{"compound": "PbZn4S3Se2", "space_group": "C2/m", "method": "DFT (r2SCAN)", "mean electron mass [m_e]": 0.19}
{"compound": "tetragonal AgRb5O2Te", "space_group": "P4/mmm", "method": "hybrid DFT (HSE06)", "mean electron mass [m_e]": 0.53}
{"compound": "InAl4P5", "space_group": "I-4m2", "method": "r²SCAN+D3(BJ)", "remark": "doubtful", "mean electron mass [m_e]": 0.38}
{"compound": "monoclinic NbTlO4", "space_group": "P2/c", "method": "r²SCAN+D3(BJ)", "mean electron mass [m_e]": 0.88}
{"compound": "rhombohedral BiMgCaCl", "space_group": "R-3m", "method": "PBEsol+D3(BJ)", "remark": "doubtful", "mean electron mass [m_e]": 0.32}
{"compound": "rhombohedral BiAlMg2O6", "space_group": "R3", "method": "DFT (LDA)", "mean electron mass [m_e]": 0.40}
{"compound": "rhombohedral TlBiSe3", "space_group": "R3m", "method": "HSE06+D3(BJ)", "mean electron mass [m_e]": 0.19}
{"compound": "tetragonal Cu2CaSiS4", "space_group": "I-42m", "method": "DFT (r2SCAN)", "remark": "doubtful: two programs disagree under PBEsol", "mean electron mass [m_e]": 0.93}
{"compound": "rhombohedral BiCsTe2", "space_group": "R-3m", "method": "DFT (r2SCAN)", "mean electron mass [m_e]": 0.17}
{"compound": "CsSnCO3F", "space_group": "P-6m2", "method": "mBJ", "remark": "doubtful", "mean electron mass [m_e]": 0.73}
{"compound": "chalcopyrite ZnSiN2", "method": "GAM", "mean electron mass [m_e]": 0.34}
{"compound": "orthorhombic Zn3BeSeTeS2", "space_group": "Pmm2", "method": "DFT (PBEsol)", "mean electron mass [m_e]": 0.21}
{"compound": "Ag2In2SeSTe2", "space_group": "C2", "method": "DFT (r2SCAN)", "mean electron mass [m_e]": 0.08}
{"compound": "trigonal Al2Ga3BN6", "space_group": "P3m1", "method": "DFT (PBEsol)", "mean electron mass [m_e]": 0.28}
{"compound": "trigonal MgGeSe2", "space_group": "P-3m1", "method": "HLE17", "mean electron mass [m_e]": 0.20}
{"compound": "monoclinic SrBa3Si2S8", "space_group": "C2", "method": "hybrid DFT (HSE06)", "mean electron mass [m_e]": 0.92}